DFT results

According to HSE06 ΔSCF on r²SCAN geometries, an O atom (neighbours Zn at 1.84 Å (which has 4 O), Ga at 1.88 Å (5 O), In at 2.14 Å (6 O); 2.32 Å from the defect) at an O vacancy (charge 0; the missing O was bonded to 1 In, 1 Ga and 2 Zn; nearest metals Ga at 1.6 Å, Zn at 1.9 Å, Zn at 2.5 Å, In at 2.5 Å and Ga at 3.5 Å) in amorphous InGaZnO4 (cooled at 3 K/ps) (remark: not checked against measurements; a learned potential made the glass) has a core-level O 1s binding-energy shift (relative to its element's mean in the defect-free film) of -0.77 eV.
According to r²SCAN+rVV10, (ethylcyclopentadienyl)(pyrrolyl)ruthenium adsorbed on amorphous SiO$_2$ film surface with an areal OH density of 4.1/nm² (surface cell area 1.45 nm²) (remark: not checked against measurements; one patch of a glass that a learned potential made; the slab has a lower form) has a molecular adsorption energy (negative if bound) of -1.49 eV.
According to RPA@r²SCAN on r²SCAN+rVV10 geometries, the (10$\bar{1}$0)-oriented 180° domain wall in CdSe with the wurtzite structure (IDB* running along the zigzag direction) (remark: not checked against measurements; in a short cell, with convergence untested) has a wall energy of 106 mJ/m² and a barrier for the whole wall to move one step of 184.0 mJ/m².
At the HSE06 on r²SCAN geometries level, an O atom (bonded to 2 In, 1 Ga and 1 Zn; 2.69 Å from the defect) at interstitial H (charge -1; as H on metal; nearest metals Zn at 1.7 Å, In at 2.0 Å, In at 3.0 Å, Zn at 3.1 Å and In at 3.5 Å) in amorphous phase of In-Ga-Zn-O with 5:1:3 cation stoichiometry (remark: such values missed their lab check; a learned potential made the glass; usually not the lowest form at this charge; the sign means little, as η is near 1) shows a quadrupole coupling C_Q of ¹⁷O of 2.55 MHz.
At the detailed balance with unit sticking on rev-vdW-DF2 level, cyclo[CH(CH$_2$CH$_3$)CH$_2$CH$_2$CH$_2$CH$_2$CH$_2$]* on Mo(111) (remark: this method missed its lab check on binding energies) shows a log10 of the desorption rate constant in s⁻¹ (200 °C) of 8.8, a log10 of the desorption rate constant in s⁻¹ (300 °C) of 10.1 and a log10 of the desorption rate constant in s⁻¹ (400 °C) of 11.0.
According to CCSD(T)//PBE0-D3(BJ), the gas-phase reaction InHI2 → InI2 + H (remark: not checked against measurements) has a bond dissociation enthalpy at 298 K of 266.4 kJ/mol.
At the scalar-relativistic r²SCAN level, the isolated neutral Sb–W diatomic system (lowest state found, head-on (180° c.m. scattering), c.m. energies) (remark: not checked against measurements; lacks spin-orbit coupling, which matters here) shows a distance of closest approach (at 1 eV) of 1.997 Å, a distance of closest approach (at 3 eV) of 1.920 Å, a distance of closest approach (at 10 eV) of 1.760 Å, a distance of closest approach (at 30 eV) of 1.542 Å and a distance of closest approach (at 100 eV) of 1.253 Å.
According to DD-PBE0 + transition-state theory with r²SCAN prefactors, interstitial H in amorphous In-Ga-Zn-O with an In:Ga:Zn atomic ratio of 2:1:3 (N = 162 atoms, sample 7) (remark: a learned potential made the glass; the activation energy is too high, to judge by measurements) has an activation energy of the defect's diffusivity (charge +1, 100 to 400 °C) of 1.25 eV and a log10 of the diffusivity's Arrhenius prefactor in cm²/s (charge +1, 100 to 400 °C) of -1.4.
At the DFT-HSE06 level, the point defect Mo$_{\mathrm{i}}$ in tantalum(V) nitride [#63] (remark: a lower state may be missing; a further charge may be stable; this method missed its lab check) shows a highest stable charge of 6 e and a lowest stable charge of 0.00 e.
At the DFT (LDA) level, CaHfO$_3$ (perovskite) (pseudomorphic (001) layer, equibiaxial strain -1%, crystal symmetry P21/m, pseudocubic axis convention a ≤ b) (remark: the same calculation in r2SCAN+rVV10 missed its lab check; r2SCAN+rVV10 missed a lab check of how strain shifts anatase's soft mode) shows a soft-mode frequency along a of 192 cm-1, a soft-mode frequency along b of 90 cm-1, a soft-mode frequency along c of 113 cm-1, a soft-mode share of the ionic permittivity along a of 0.24, a soft-mode share of the ionic permittivity along b of 0.18 and a soft-mode share of the ionic permittivity along c of 0.10.
According to harmonic transition-state theory on optB88-vdW//rev-vdW-DF2, the reaction EtCpH* → (EtCp)* + H* on Si-terminated IrSi(011) (axes b < a < c) (EtCpH: 1-ethylcyclopentadiene) (remark: the same calculation in rev-vdW-DF2 missed its lab check on barriers) has a log10 of the forward rate constant in s⁻¹ (200 °C) of 5.6, a log10 of the forward rate constant in s⁻¹ (300 °C) of 6.9, a log10 of the forward rate constant in s⁻¹ (400 °C) of 7.9, a log10 of the backward rate constant in s⁻¹ (300 °C, per site at unit coverages) of 8.0 and a log10 of the reaction probability per collision from the gas (300 °C) of 0.0.
At the rev-vdW-DF2//r²SCAN+rVV10 level, the removal of one surface atom as ZnBr2(g) on (10$\bar{1}$0)-oriented wurtzite ZnO with 6.0 HBr/nm² adsorbed on a previously adsorbate-free surface (1.34 nm² supercell) (remark: not checked against measurements; a rebuilt layer, which a real surface needn't reach; an upper bound) shows a removal energy (at the easiest site found, with any ligands taken from the surface) of 1.27 eV.
At the (RPA+rSE)@PBEsol//r²SCAN+rVV10 level, the reaction H(surface) + HF(g) → F(surface) + H2(g) on Si0.5Ge0.5(100)-(2×1), with one H on each dimer atom, after replacing 6.5 H per nm² by F (1.23 nm² cell) (remark: r2SCAN+rVV10 missed its lab check on metals; a rebuilt layer, which a real surface needn't reach; one random arrangement of the alloy) shows a mean reaction energy (from zero up to this coverage) of -0.92 eV.
At the r²SCAN + dilute-defect thermodynamics level, WAl$_5$ [#182] (0.2 at% W above stoichiometry) (remark: this method missed its lab check on diffusion in compounds; a lower path may exist) shows an effective activation energy at 300 °C of diffusion by the W antisite-vacancy pair, formation plus migration (along c) of 3.24 eV.
According to r²SCAN+rVV10, rock salt AlN with Si on 18.8% of the cation sites and compensating vacancies on 6.25% of the cation sites (stress-free, one quasi-random Al36Si9N48 cell) has an effective coordination number of Al of 5.8, a mean bond length of Al of 2.004 Å, an effective coordination number of Si of 5.5, a mean bond length of Si of 1.895 Å, an effective coordination number of N of 5.4 and a mean bond length of N of 1.979 Å.
At the binary-encounter-Bethe (BEB) theory on Hartree-Fock orbitals with an ωB97M-V threshold level, gaseous AlMe(NH3) (name: ammine(methyl)aluminium) (remark: not checked against measurements) shows a peak total electron-impact ionization cross section of 10.7 Å² and an electron energy at the peak of the ionization cross section of 57 eV.